Calculated properties

According to BEEF-vdW, on RPBE's structures, a (100)-oriented surface of rock-salt ScN (space group Fm-3m) has an O adsorption energy (BEEF-vdW) of 0.92 eV.

According to BEEF-vdW, on RPBE's structures, a (0001)-oriented surface of Ir2Cu (space group P-3m1) has an O adsorption energy (BEEF-vdW) of 0.53 eV, an adsorption energy ΔE_ads of CO calculated with the BEEF-vdW functional of -1.91 eV and a ΔΔE_ads(O − CO) from DFT with BEEF-vdW of 2.44 eV.

At the BEEF-vdW, on RPBE's structures level, a (010)-oriented surface of Sc5Sb4Te (space group Immm) shows an O adsorption energy (BEEF-vdW) of -0.47 eV.

According to BEEF-vdW, on RPBE's structures, a (100)-oriented surface of FeCo5Ga2 (space group P4/mmm) (slab: large) has an O adsorption energy (BEEF-vdW) of -0.36 eV.

According to BEEF-vdW, on RPBE's structures, a (11-20)-oriented surface of Fe5Co2 (space group R-3m) has an O adsorption energy (BEEF-vdW) of -0.76 eV.

At the BEEF-vdW, on RPBE's structures level, a (100)-oriented surface of padmaite (BiPdSe) shows an O adsorption energy (BEEF-vdW) of 1.54 eV, an adsorption energy ΔE_ads of CO calculated with the BEEF-vdW functional of -0.50 eV and a ΔΔE_ads(O − CO) from DFT with BEEF-vdW of 2.04 eV.

According to BEEF-vdW, on RPBE's structures, a (112)-oriented surface of CaMgAl3 (space group I-4m2) (slab: large) has an O adsorption energy (BEEF-vdW) of -2.32 eV.

According to BEEF-vdW, on RPBE's structures, a (100)-oriented surface of Sc5HfC4 (space group C2/m) has an O adsorption energy (BEEF-vdW) of -3.91 eV.

At the BEEF-vdW, on RPBE's structures level, a (110)-oriented surface of Ti6CN2 (space group P42/mnm) shows an O adsorption energy (BEEF-vdW) of -3.28 eV.

According to BEEF-vdW, on RPBE's structures, the (100) surface of Fe3Co (space group P4/mmm) has an O adsorption energy (BEEF-vdW) of -0.84 eV.

According to BEEF-vdW, on RPBE's structures, a (0001)-oriented surface of Fe6CoGe (space group R-3m) has an O adsorption energy (BEEF-vdW) of -0.43 eV.

At the BEEF-vdW, on RPBE's structures level, a (013)-oriented surface of Ir2Si (space group Pnma) shows an O adsorption energy (BEEF-vdW) of -0.09 eV, an adsorption energy ΔE_ads of CO calculated with the BEEF-vdW functional of -2.31 eV and a ΔΔE_ads(O − CO) from DFT with BEEF-vdW of 2.22 eV.

According to BEEF-vdW, on RPBE's structures, a (102)-oriented surface of ZrCuSiAs (space group P4/nmm) (slab: large) has an O adsorption energy (BEEF-vdW) of -1.66 eV.

According to BEEF-vdW, on RPBE's structures, a (001)-oriented surface of Fe3Al4 (space group I4/mmm) has an O adsorption energy (BEEF-vdW) of -1.41 eV, a N adsorption energy (BEEF-vdW) of -0.81 eV and a nitrogen adsorption energy minus oxygen adsorption energy with the BEEF-vdW functional of 0.59 eV.

According to BEEF-vdW, on RPBE's structures, a (10-12)-oriented surface of MgZn2-type ZrOs2 has an O adsorption energy (BEEF-vdW) of -2.15 eV, a N adsorption energy (BEEF-vdW) of -1.69 eV and a nitrogen adsorption energy minus oxygen adsorption energy with the BEEF-vdW functional of 0.47 eV.

At the BEEF-vdW, on RPBE's structures level, a (001)-oriented surface of Pd4InAs (space group Pmc21) (slab: large) shows an O adsorption energy (BEEF-vdW) of 1.39 eV, an adsorption energy ΔE_ads of CO calculated with the BEEF-vdW functional of -0.98 eV and a ΔΔE_ads(O − CO) from DFT with BEEF-vdW of 2.38 eV.